DFT results

Ta in Im$\bar{3}$m, No. 229, Si$_\text{i}$; optB86b-vdW on r2SCAN geometries (remark: not checked against measurements); heat of solution of Si from bulk silicon: 2.55 eV
nitrogen incorporated in place of oxygen in an amorphous Ga-Zn-O network (Ga-to-Zn ratio of 5 to 1), O position with first-shell Ga at 1.90, 1.92 Å and Zn at 2.01, 2.12 Å in the undefected host, E$_{F}$ at the CB minimum, (1/2)N$_{2}$ and (1/2)O$_{2}$ as energy references; DD-PBE0 (remark: a learned potential made the glass; not checked against measurements, and a related check on crystals missed; one site in one model); defect formation energy E^f[X^q] for q = +1: 6.85 eV; defect formation energy E^f[X^q] for q = -1: 2.63 eV
antipolar orthorhombic (Pbca) HfO2 with Dy on 18.8% of the cation sites and compensating vacancies on 4.69% of the O sites, stress-free, one quasi-random Hf26Dy6O61 cell; HSE06 on r2SCAN+rVV10 geometries (remark: not checked against measurements; the polar phase is strongly distorted; a more distorted form of the stress-free antipolar phase is lower); energy difference from the polar Pca2_1 phase, E − E(Pca2_1): 5.7 meV per formula unit
Y5Ge3 in P63/mcm, r2SCAN structure; hybrid DFT (HSE06); Fermi velocity averaged over the Fermi surface: 2.80 ×10⁵ m/s